DFT results

With r2SCAN+rVV10, we obtain for the BeSnAsP (20$\bar{1}$) surface in Cc a γ$_{surf}$ of 1.06 J m-2.
With r2SCAN+U, we obtain for BiMn$_{2}$O$_{6}$ in P$\bar{3}$1m a D$_{calc}$ of 6.87 g/cm^3 and an energy above the lowest-energy combination of other phases of -12 meV/atom.
With HSE06, we obtain for EuB$_{2}$S$_{4}$ in P2$_{1}$/c (temperature: 300) (remark: without scattering by spins) a maximum directional lattice thermal conductivity κ$_{lat}$ at room temperature (BTE with HSE06 force constants) of 2.70 W/(m·K), an orientation-averaged phonon thermal conductivity at room temperature excluding phonon-isotope scattering (BTE with the HSE06 hybrid functional) of 2.00 W/(m·K), a 300 K lattice thermal conductivity (LTC) along a from the Peierls–Boltzmann equation using HSE06 of 1.50 W/(m·K), a b-axis lattice thermal conductivity at room temperature (HSE06, phonon BTE) of 1.98 W/(m·K) and a c-axis lattice thermal conductivity at room temperature from the Boltzmann transport equation with HSE06 of 2.68 W/(m·K).
Calculations on Ca$_{6}$Bi$_{3}$O in Cmc2$_{1}$ with r2SCAN+rVV10 yield an E$_{p}$,mid/E$_{p}$,max of the three principal plasma energies of 0.60, a solar absorptance of a flat surface of 71 %, a luminous transmittance in daylight (10 nm film) of 46 %, a negative of the ratio of the real to the imaginary part of the permittivity at 633 nm of 0.00, a power reflection coefficient at 633 nm of 31 % and a reflectance contrast between polarisations at 633 nm of 5 points.
With r2SCAN, we obtain for HfZr$_{2}$Si$_{2}$ in P4/mbm a magnetization M of 0.00 μB per atom.
Calculations on MnInAlS$_{4}$ in R3m with r2SCAN+rVV10 with independent particles and HSE06's gap, at long wavelengths yield a zero-frequency birefringence at the independent-particle level of 0.156 and a zero-frequency IPA refractive index n(0) of 2.38.
Calculations on the MnPdSb$_{6}$ (100) surface in C2/m with r2SCAN yield a γ$_{surf}$ of 0.53 J m-2.
Calculations on ordered GeSe$_{0.75}$S$_{0.25}$ in P$\bar{1}$ with strained cells' levels (r2SCAN, without spin-orbit coupling) yield a deformation potential E$_{def}$ of the valence band of 1.9 eV.
With r2SCAN, we obtain for CrTiVTe$_{4}$ in Cm a max. atomic moment of 3.41 μ_B, a magnetic polarization J of 0.46 T, a magnitude of the spin polarization at the Fermi level of 99 % and an energy of the lowest non-ferromagnetic order relative to the ferromagnetic state of 12 meV per magnetic atom.
Calculations on Mg2HgS3 in Fdd2 with r2SCAN yield a D$_{calc}$ of 4.05 g/cm^3, an energy above the lowest-energy combination of other phases of 32 meV/atom and a cohesive energy E$_{c}$ of 3.28 eV/atom.
Calculations on Ti$_{3}$Re in Immm with r2SCAN yield an elastic shear modulus of 78 GPa and a Young's modulus of elasticity of 199 GPa.
Calculations on Tb$_{3}$AlS$_{6}$ in Cmc2$_{1}$ with r2SCAN+rVV10 yield a κ$_{lat}$ along the a axis at room temperature from the phonon Boltzmann equation in r2SCAN of 4.22 W/(m·K), a κ$_{L}$ along b at room temperature (r2SCAN, phonon BTE) of 3.15 W/(m·K), a c-axis κ$_{lat}$ at room temperature from first-principles Boltzmann transport (r²SCAN) of 4.21 W/(m·K), a phonon MFP at 50% of cumulative κ$_{L}$ at room temperature from the Boltzmann transport equation with r2SCAN of 83.4 nm, a directionally averaged lattice thermal conductivity κ$_{l}$ at room temperature for a monoisotopic composition (Peierls–Boltzmann equation, r2SCAN) of 3.87 W/(m·K) and a 4ph scattering rate Γ$_{4ph}$ normalised by the total rate for heat-carrying modes at room temperature (BTE with r2SCAN force constants) of 4.4 %.